Task: estimate the LDA result for a freestanding sheet of BiSbSeTe<sub>2</sub> (space group C2/m) (2-layer stack).
Answer: electron affinity 4.80 eV

Q: What does HSE06@PBE give for a freestanding sheet of ordered InSe<sub>0.5</sub>S<sub>0.5</sub> (space group R3m) (3-layer stack) (remark: doubtful)?
A: The electron affinity is 4.83 eV.

Q: What does HSE06 give for a Bi-for-Pb substitution (Bi<sub>Pb</sub>) in a sheet of FIPb (biaxial ε<sub>∥</sub> = +1.5%, doping level 1 in 8) (remark: doubtful)?
A: The electron affinity is 4.18 eV.

Q: What does r2SCAN give for the (001) HfSe<sub>2</sub> surface (space group P2<sub>1</sub>/c) (12.9 Å thick film)?
A: The electron affinity is 4.33 eV.